Simulation summary

Within DD-PBE0 on HSE06 geometries, Zn on Si's site in diamond cubic Si (space group Fd-3m) (charge -1, spin 1/2, about Cs symmetry, nucleus: Si with 4 Si at 2.36 Å, 5.94 Å from the atom with the most spin, mean of 2 alike) is found to have a N↑ − N↓ in the atom's Voronoi cell of 0.030 electrons.
Carbon-site fluorine in 4H-SiC (4H polytype, charge 0, spin 1/2, on the quasi-cubic site of C, about Cs symmetry, nucleus: Si with 3 C at 1.83 to 1.85 Å, with the most spin) was studied in r²SCAN on HSE06 geometries, where its N↑ − N↓ in the atom's Voronoi cell equals 0.368 electrons.
Interstitial Ta in monoclinic HfO2 (space group P21/c) (charge +2, spin 1/2, about C1 symmetry, nucleus: Ta with 7 O at 2.07 to 2.39 Å and 2 Hf at 2.54 to 2.76 Å, part of the defect and with the most spin) was studied in DD-PBE0 on HSE06 geometries, where its N↑ − N↓ in the atom's Voronoi cell equals 0.491 electrons.
Within r²SCAN on HSE06 geometries, the fluorine interstitial complexed with the fluorine interstitial in alpha-quartz SiO2 (space group #154) (charge -1, spin 1/2, about C1 symmetry, nucleus: Si with 4 O at 1.60 to 1.63 Å, 3.44 Å from the atom with the most spin) (remark: this charge is never the stable one; HSE06, which gave the structure, may spread the hole too far) is found to have a N↑ − N↓ in the atom's Voronoi cell of 0.002 electrons.
Within r²SCAN on HSE06 geometries, a nitrogen–silicon divacancy in beta-Si3N4 (charge +1, spin 1, on the N site with 3 Si at a mean 1.73 Å, about C1 symmetry, nucleus: Si with 4 N at 1.71 to 1.74 Å, 3.25 Å from the atom with the most spin, mean of 2 alike) is found to have a N↑ − N↓ in the atom's Voronoi cell of 0.001 electrons.